Calculations on Pd₅Ag₂ (C2/c) with vdW-DF-cx yield a density of electronic states g(E) within roughly 0.4 eV on either side of the Fermi level of 1.342 states/eV per atom.
Calculations on a neutral Fe-on-Co antisite in LaFeCoB2 (I-4m2) (25-atom cell) with HSE06 yield a density of electronic states g(E) within roughly 0.4 eV on either side of the Fermi level of 0.367 states/eV per atom.
Calculations on Ba₆Ru₂N₆O (R-3) with r2SCAN+D3(BJ) yield a density of electronic states g(E) within roughly 0.4 eV on either side of the Fermi level of 0.358 states/eV per atom, a spin polarization near the Fermi level of 48.51 % and a maximum atom-resolved spin moment of 0.607 Bohr magnetons.
Calculations on TiMoCN (P6₃mc) with r2SCAN yield a density of electronic states g(E) within roughly 0.4 eV on either side of the Fermi level of 0.399 states/eV per atom, a spin polarization near the Fermi level of -7.52 % and a maximum atom-resolved spin moment of 0.517 Bohr magnetons.
With r2SCAN+D3(BJ), we obtain for a neutral Ga-on-Ag antisite in LaAu4AgGa2 (R-3m) (32-atom cell) a density of electronic states g(E) within roughly 0.4 eV on either side of the Fermi level of 0.345 states/eV per atom.
Calculations on Br substituting for C (site 2 of 3) in Ti8C5 (R-3m) (1 in 10) with PBEsol yield a density of electronic states g(E) within roughly 0.4 eV on either side of the Fermi level of 0.483 states/eV per atom.
With PBEsol, we obtain for a V(O)⁰ center in La₂O (P4/mmm) (24-atom cell) a density of electronic states g(E) within roughly 0.4 eV on either side of the Fermi level of 1.007 states/eV per atom.
With r2SCAN+SOC, we obtain for a neutral Ge interstitial in Sc2Ge2Te5 (R3m) (36-atom cell) a density of electronic states g(E) within roughly 0.4 eV on either side of the Fermi level of 0.229 states/eV per atom.
Calculations on MgNb2Ir2 (P4/mbm) with rev-vdW-DF2 yield a density of electronic states g(E) within roughly 0.4 eV on either side of the Fermi level of 0.625 states/eV per atom.
Calculations on Te substituting for Bi (site 2 of 2) in La6As2SbBi3 (P-1) (1 in 9) with r2SCAN+SOC yield a density of electronic states g(E) within roughly 0.4 eV on either side of the Fermi level of 0.195 states/eV per atom.
With r2SCAN, we obtain for Zr₈Cu₂FeNi (P422) a density of electronic states g(E) within roughly 0.4 eV on either side of the Fermi level of 1.168 states/eV per atom and a Zr₄CuNi–Zr₄CuFe mixing energy (I422 endmembers as reference) of -0.057 meV per atom.
With SCAN+rVV10, we obtain for a V(N)⁰ center in Ca₉Bi₃N₂ (P-3m1) (28-atom cell) a density of electronic states g(E) within roughly 0.4 eV on either side of the Fermi level of 0.461 states/eV per atom.
With r2SCAN, we obtain for a Rh(Si) center in D03 Mn₃Si (25% Rh) (remark: doubtful: the cells may be in different spin or electronic states, so their differences needn't come from the stated change) a density of electronic states g(E) within roughly 0.4 eV on either side of the Fermi level of 0.447 states/eV per atom, a spin polarization near the Fermi level of 53.57 %, a total magnetic moment per cell of 27.04 Bohr magnetons and a maximum atom-resolved spin moment of 3.363 Bohr magnetons.
Calculations on Yb₂Pd₂In (P4/mbm) with HSE06 yield a density of electronic states g(E) within roughly 0.4 eV on either side of the Fermi level of 0.349 states/eV per atom.
Calculations on a B(C) center (site 2 of 2) in Ti₅C₄N (R-3m) (1 in 16) with HSE06 yield a density of electronic states g(E) within roughly 0.4 eV on either side of the Fermi level of 0.130 states/eV per atom.
With r2SCAN+rVV10+SOC, we obtain for a Cd(Ga) center (2-fold site) in ScNiGa₄ (P2₁/m) (1 in 16) a density of electronic states g(E) within roughly 0.4 eV on either side of the Fermi level of 0.293 states/eV per atom.